aluminum arsenide (AlAs) in F-43m, As primary knock-on atom (PKA), individual trajectory, 144-atom cell, T = 0 K, struck atom bound to 4 Al atoms and given 14.3 eV of kinetic energy, directed about 3° from [111] and 68° from the direction of a bonding partner, Al atom 4.2 Å forward along the recoil axis at a lateral offset of 2.1 Å; PBEsol on r²SCAN geometries (remark: not checked against measurements); stored energy of the relaxed damage: 4.40 eV
boron nitride (BN) in F-43m, B primary knock-on atom (PKA), struck atom bonded to 4 N, 184 atoms per cell, 0 K, momentum transfer along [-1 -0.72 0.65], 11° off the direction to a bonded atom, N lying 1.5 Å downrange at a lateral offset of 0.3 Å; r²SCAN molecular dynamics (remark: not checked against measurements); stored energy E_stored of the relaxed displacement damage from a primary knock-on atom of 35.7 eV: 14.59 eV
WSe2, recoiling Se atom, 2H polytype, bonded to 3 W, 150-atom cell at 0 K, at r2SCAN+rVV10's lattice, kicked about 3° off [10-10], 65° from pointing at a bonded neighbour, on a line that passes 1.5 Å from the W atom 3.9 Å ahead, one trajectory after a recoil of 51.4 eV; PBEsol on r²SCAN geometries (remark: not checked against measurements); stored energy of the relaxed damage: 7.03 eV
indium phosphide (InP) in F-43m, In primary knock-on atom (PKA), 144-atom simulation box at 0 K, individual trajectory at recoil energy 14.3 eV, 4 bonded P neighbours, impulse along [0.34 0.92 -1] at 49° to the direction towards one of them, In atom 4.0 Å forward along the recoil axis and 1.0 Å off it; PBEsol on r²SCAN geometries (remark: not checked against measurements); stored energy of the relaxed damage: 4.84 eV
gallium phosphide (GaP) in F-43m, Ga primary knock-on atom (PKA), 144-atom simulation box at 0 K, individual trajectory at recoil energy 13.1 eV, 4 bonded P neighbours, impulse along [-1 1 0.2] at 43° to the direction towards one of them, Ga atom 3.8 Å forward along the recoil axis and 0.5 Å off it; DFT (r2SCAN) (remark: not checked against measurements); stored energy of the relaxed damage: 6.43 eV